DFT results

GeIn4STe6 (P-3m1, trigonal), -3% biaxial strain in (0001), no Poisson relaxation | rev-vdW-DF2 | density of states N(E) averaged over approximately E_F ± 0.4 eV: 0.408 states/eV per atom | E_strain: 16.93 meV atom⁻¹ | average of the two in-plane principal stresses (tension taken as positive): -3.069 GPa
Lu2ScCuO6 (P-1, triclinic) | revPBE0 | calculated direct gap E_g,dir: 3.020 eV | 50th-percentile optical transition energy: 9.547 eV
Zn3InAlTe6 (R3, rhombohedral) | PET-OMat-S (machine-learned potential) | G_VRH: 17.31 GPa | Young's modulus (Voigt–Reuss–Hill average): 43.39 GPa | c11: 52.28 GPa | c12: 20.40 GPa | c13: 12.51 GPa | c33: 68.90 GPa
Zr2CoNiSi2 (C2/m), +1.5% uniaxial strain along [100] | HSE12s | mean atomic volume: 14.7 Å³ per atom